Computed values

the study of a defect (r2SCAN, against HSE06's band edges) gives substitutional vanadium on the germanium site in Ag6 Ge1 O8 S1 in No. 141 a ΔH_f of the defect at E_F = E_VBM + E_g/2 in its most favorable growth limit of 0.25 eV and a mid-gap defect formation energy minimised over sites and allowed chemical potentials of 0.25 eV.
the study of a defect (r2SCAN, against HSE06's band edges) predicts that a fluorine interstitial (Fᵢ) in N3 Ta1 Zn2 in No. 36 has a ΔH_f of the defect at E_F = E_VBM + E_g/2 in its most favorable growth limit of 2.75 eV and an interstitial E_f at E_F = E_g/2 (elemental chemical potential) of -1.14 eV.
the study of a defect (r2SCAN+rVV10, against HSE06's band edges) gives interstitial H in Bi2MgS4 in Fd-3m a ΔH_f of the defect at E_F = E_VBM + E_g/2 in its most favorable growth limit of 1.09 eV.
the study of a defect (r2SCAN, against HSE06's band edges) predicts that substitutional manganese on the vanadium site (Mn_{V}) in O7 Ti1 V2 in No. 205 has a ΔH_f of the defect at E_F = E_VBM + E_g/2 in its most favorable growth limit of 1.71 eV.
the study of a defect (r2SCAN+rVV10, against HSE06's band edges) gives substitutional germanium on the arsenic site (Ge_{As}) in As2 O4 Pb1 in No. 14 a ΔH_f of the defect at E_F = E_VBM + E_g/2 in its most favorable growth limit of 1.22 eV.
the study of a defect (r2SCAN, against HSE06's band edges) predicts that interstitial H in K2Zn2O3 in P21/c has a ΔH_f of the defect at E_F = E_VBM + E_g/2 in its most favorable growth limit of 0.44 eV.
the study of a defect (r2SCAN, against HSE06's band edges) gives Zn on Al's site in CuAlTe2 in I-42d a ΔH_f of the defect at E_F = E_VBM + E_g/2 in its most favorable growth limit of -0.44 eV.
the study of a defect (r2SCAN, against HSE06's band edges) predicts that substitutional nitrogen on the oxygen site (N_{O}) in keatite (SiO₂) has a ΔH_f of the defect at E_F = E_VBM + E_g/2 in its most favorable growth limit of 2.45 eV.